According to DFT-PBEsol, YMnCo [#74] (+2% biaxial strain in the (001) plane) has a volume of 15 Å³ per atom.

At the DFT-PBE level, LiAlW2O8 [#3] (-2.25% biaxial strain in the (100) plane) shows a volume of 10 Å³ per atom.